| compound | symmetry | functional | magnetization M [Bohr magnetons per atom] |
|---|---|---|---|
| Ti2InC | P63/mmc | r²SCAN | 0.0 |